DFT results

At the DFT-r2SCAN level, CdAs2 (space group P2_1/c, no. 14) shows a unit cell dimension a of 9.933 Å, a lattice parameter b of 8.051 Å, a unit cell dimension c of 8.459 Å, a mass per unit volume of 5.272 g/cm^3, a mean NN distance of 2.498 Å and a lattice parameter β (conventional cell) of 102.4 degrees. As measured, CdAs2 (tetragonal, I4122) has a density of 5.64 g/cm³.
At the DFT-r2SCAN level, Hf3Fe2Ni (space group P4/mmm, no. 123) shows a unit cell dimension a of 3.111 Å and a unit cell dimension c of 9.556 Å.